Simulation summary

crystal & space group & system & method & remark & result \\
\hline
Si5C2Ge3 & R3m & at 8 GPa & DFT (PBEsol) & - & softest optical mode frequency at q = 0 (negative if unstable) 46.94 cm⁻¹ \\
monoclinic WNb$_{2}$C$_{3}$ (tungsten niobium carbide) & Cm & - & PET-MAD-S 1.6 (machine-learned potential) & - & softest optical mode frequency at q = 0 (negative if unstable) 147.3 cm⁻¹ \\
HfMnGa & I4mm & - & PET-OMat-S (machine-learned potential) & - & softest optical mode frequency at q = 0 (negative if unstable) 155.3 cm⁻¹ \\
monoclinic ordered Rb$_{0.5}$K$_{0.5}$O & C2/c & +0.75% uniaxial strain parallel to [001] & DFT (r2SCAN) & - & softest optical mode frequency at q = 0 (negative if unstable) 66.81 cm⁻¹ \\
orthorhombic Cu$_{2}$CdPbS$_{2}$Se$_{2}$ & Fmm2 & - & PET-OMat-S (machine-learned potential) & - & softest optical mode frequency at q = 0 (negative if unstable) 52.68 cm⁻¹ \\
rhombohedral NaLaIn2I6 & R3 & - & DFT (r2SCAN) & - & softest optical mode frequency at q = 0 (negative if unstable) 28.46 cm⁻¹; direction-averaged optical dielectric constant 4.198; zero-frequency electronic refractive index (directional average) 2.049 \\
tetragonal Ca-Rh-Ga compound CaRhGa & P4/nmm & - & MACE-MPA-0 (machine-learned potential) & - & softest optical mode frequency at q = 0 (negative if unstable) 98.57 cm⁻¹ \\
tetragonal Li-Pd-Au compound LiPdAu$_{6}$ & I4/mmm & - & PET-OMat-S (machine-learned potential) & - & softest optical mode frequency at q = 0 (negative if unstable) 52.47 cm⁻¹ \\
Ti3Mn2Fe & P4/mmm & +3% biaxial strain in the (001) plane, other dimensions held & PET-OMat-S (machine-learned potential) & - & softest optical mode frequency at q = 0 (negative if unstable) 99.61 cm⁻¹ \\
rhombohedral H$_{3}$OBr & R3m & - & rVV10 & doubtful: it relaxed to a cell whose proportions differ from the given one's by over 8% & softest optical mode frequency at q = 0 (negative if unstable) 155.8 cm⁻¹ \\
tetragonal K$_{2}$TaSCl$_{5}$ & I4mm & - & PET-MAD-S 1.6+D3(BJ) (machine-learned potential) & - & softest optical mode frequency at q = 0 (negative if unstable) -46.85 cm⁻¹ \\
tetragonal Mo-Ru-Al compound MoRu$_{3}$Al$_{2}$ & P4/mmm & same cell size and shape as MoRu$_{3}$Si$_{2}$ & HSE12s & - & softest optical mode frequency at q = 0 (negative if unstable) 137.0 cm⁻¹ \\